Calculated properties

* KIBr (C2/m): PET-OMAD-S (machine-learned potential) volume 44.0 Å³/atom
* Be5Sc (P6/mmm): rSCAN volume 10.4 Å³/atom
* CuIn4 (Pm-3m): PBEsol volume 25.4 Å³/atom
* MoRh (P4/mmm): r²SCAN+rVV10 volume 14.5 Å³/atom